With HSE, we obtain for cubic MgPd$_2$Ag (Fm$\bar{3}$m) an E$_f$ of -0.6 eV atom⁻¹.
Calculations on monoclinic LiYBr$_4$ (P2/m) (+1% uniaxial strain along [010]) with r2SCAN+D3(BJ) yield a computed bandgap of 3.4 eV.
Calculations on orthorhombic MgZn$_4$S$_4$Se (Imm2) with GGA-PBEsol yield an E$_f$ of -0.9 eV atom⁻¹.
With HSE, we obtain for tetragonal Pd$_5$Mn$_2$Sb (I4/mmm) (remark: doubtful: it includes the strain energy of another functional's geometry) an E$_f$ of -0.6 eV atom⁻¹.